Computed values

Task: estimate the HSE06@PBE result for HfSn3S7Se (P3m1, #156).
Answer: computed Eg 1.40 eV

Q: What does PBEsol give for ordered Cd0.25Zn0.75S0.75Se0.25 (Pm, #6)?
A: The static εr is 9.4.

Q: What does PBE+D3(BJ) give for ordered W0.75Mo0.25S2 (Imm2, #44) (uniaxial strain ∥ [100]: -2%)?
A: The reciprocal of the direction-averaged inverse hole effective mass is 0.691 m_e, the energy difference ΔE with respect to the unstrained lattice is 5.571 meV per atom and the uniaxial stress (tension positive) is -5.122 GPa.

Q: What does PBE give for LuCrAsS (P4/nmm)?
A: The mean density of states in a window of roughly ±0.2 eV centred on EF is 0.263 states/eV per atom and the maximum local spin moment is 2.838 Bohr magnetons.

Q: What does SCAN give for the tantalum carbide Ta3C2 (P63/mmc, #194) (remark: doubtful: the k-mesh, or the interpolation on it, may be too coarse)?
A: The mean density of states in a window of roughly ±0.2 eV centred on EF is 0.546 states/eV per atom.

Task: estimate the r2SCAN result for the manganese ruthenium platinum carbide Mn6RuPtC2 (P4/mmm, #123).
Answer: total magnetic moment per atom 1.53 μB per atom

Task: estimate the GW (G₀W₀@PBE) result for Na2SrSnO4 (P-6m2).
Answer: computed Eg 1.86 eV

Task: estimate the PBE result for ordered Hf0.5Zr0.5GeO4 (P2, #3) (+0.5% biaxial strain parallel to (100)).
Answer: volume 12.9 A^3/atom